[PBEsol+U] tetragonal scheelite bismuth orthovanadate (space group I4₁/a), (101) slab, 4.7 Å film: EA = 3.28 eV
[GGA-PBEsol] BaSrTe2 (space group P4/mmm), (110) surface, 10.2 Å film: EA = 2.74 eV
[rVV10] CaBi₂S₄ (space group R3̄m), 2D sheet, 1 layer: EA = 5.11 eV
[r2SCAN meta-GGA] PbSnS₂ (space group C2/m), (010) slab, 4.1 Å film: EA = 3.20 eV
[r2SCAN meta-GGA] Ag₂AlF₅, (010)-cut slab, about 14 Å thick (on the ordered crystal's own axes), with Cl for the outermost F: EA = 5.99 eV
[HSE06 hybrid DFT] ordered InAs₀.₄Sb₀.₆ (space group Imm2), (010) slab, 11.2 Å film: EA = 4.09 eV
[r2SCAN meta-GGA] HfPt₃Se₈ (space group C2/m), 2D sheet, 2 layers: EA = 4.81 eV
[HSE06 hybrid DFT] CsTlCu₂Cl₄ (space group I222), (100) slab, 7.4 Å film: EA = 2.34 eV
[r2SCAN+rVV10] TlOCl (thallium oxychloride) (space group Pmmn), 2D sheet, 3 layers: EA = 6.62 eV
[SCAN+rVV10] Fr₂SnI₄, (100)-cut slab, about 12 Å thick (on the ordered crystal's own axes), with Br for the outermost I: EA = 3.20 eV
[GGA-PBEsol] TlAt (thallium astatide) (space group Fm3̄m), (001) slab, 10.5 Å film: EA = 3.35 eV
[optB88-vdW] LaHS₂ (space group P2₁/m), (100) slab, 15.6 Å film: EA = 3.10 eV
[DFT-LDA] HgZnSeTe (space group Pmn2₁), (100) slab, 8.5 Å film: EA = 4.11 eV
[rev-vdW-DF2] ordered Hf₀.₇₅Ti₀.₂₅Se₂ (space group R3̄m), 2D sheet, 1 layer: EA = 5.41 eV
[HISS] AgAlS₂ (silver aluminum disulfide) (space group Pna2₁), (010) slab, 7.9 Å film: EA = 3.40 eV
[GGA-PBEsol] MgPbF₆ (space group R3̄), (112̄0) slab, 8.0 Å film: EA = 6.65 eV